Calculations on monoclinic KH2OBrCl2 (Pc) with MACE-MPA-0 (machine-learned potential) (remark: doubtful) yield an E_f of -1.20 eV per atom.

Calculations on cubic AlAgLi2 (F-43m) with DFT (PBE) (remark: doubtful: it includes the strain energy of another functional's geometry) yield an E_f of -0.25 eV per atom.

With DFT (PBE), we obtain for monoclinic NiFeSi2 (P2_1) an E_f of -0.53 eV per atom.

Calculations on monoclinic Ni4Pt3Fe3Mn2 (Pm) with DFT (r2SCAN) (remark: doubtful: it includes the strain energy of another functional's geometry) yield an E_f of -0.23 eV per atom.

Calculations on orthorhombic ordered Ta0.5Nb0.5As (Imm2) with DFT (r2SCAN) yield an E_f of -0.72 eV per atom.

Calculations on W3Pd3SiGe2 (P-6) with PET-OMat-S (machine-learned potential) yield an E_f of 0.02 eV per atom.

With DFT (PBE), we obtain for rhombohedral SnPb6S7 (R-3m) an E_f of -0.54 eV per atom.

Calculations on monoclinic Ni4PtFe5 (P2/m) with DFT (PBE) yield an E_f of -0.08 eV per atom.

With MACE-MPA-0 (machine-learned potential), we obtain for tetragonal AlZn2Mn3 (P4/mmm) an E_f of -0.09 eV per atom.

With MACE-MPA-0 (machine-learned potential), we obtain for monoclinic ordered Al0.2In0.6Ga0.2P0.6As0.4 (Pm) an E_f of -0.30 eV per atom.

With DFT (PBE), we obtain for tetragonal AlNO4 (I-4) an E_f of -1.02 eV per atom.

Calculations on tetragonal Ta2Te (P4/nmm) with rev-vdW-DF2 yield an E_f of -0.19 eV per atom.

With PET-OMAD-S (machine-learned potential), we obtain for an ultrathin sheet of WMo2S3Te3 an E_f of -0.49 eV per atom.

Calculations on an ultrathin sheet of ordered ZrTe0.75S0.25Se with PET-MAD-S 1.6 (machine-learned potential) yield an E_f of -1.40 eV per atom.

With DFT (LDA), we obtain for orthorhombic ZrAs2 (Pnma) an E_f of -0.94 eV per atom.

With MACE-MPA-0 (machine-learned potential), we obtain for orthorhombic TiTa2C3 (Immm) an E_f of -0.78 eV per atom.